First-principles data

bare Co(0001), surface Co atom (bonded to 9 Co, and to N of the adsorbate; 0.2 Å above the adsorbate-free surface's top heavy atom; one of 2 alike) beside intact adsorbed SiMe2(NMe2)2, coverage 1.19 per nm² by r2SCAN ΔSCF on r2SCAN+rVV10 geometries (remark: its lab check passed, but had no case like this; its calibration, in a metal, may not carry over; about the mean of a spin-split line) => Co 2p3/2 BE (vs. E_F, one-point calibration to experiment) 778.29 eV
clean CoSi2(111) surface with Si–Co–Si trilayer termination, surface Co atom (bonded to 7 Si, and to C of the adsorbate; 1.2 Å below the adsorbate-free surface's top heavy atom) beside intact adsorbed W(CO)6, coverage 0.91 per nm² by PBEsol ΔSCF on r2SCAN+rVV10 geometries (remark: its lab check passed, but had no case like this; partly dissociated, with a bond stretched by over 18%; its calibration, in a metal, may not carry over; at best metastable, as a reacted form is lower) => Co 2p3/2 BE (vs. E_F, one-point calibration to experiment) 778.62 eV